H in Cu with 10 ppm Ti at 500 °C by LDA -> migration barrier ΔEm 0.406 eV, trap binding energy 0.118 eV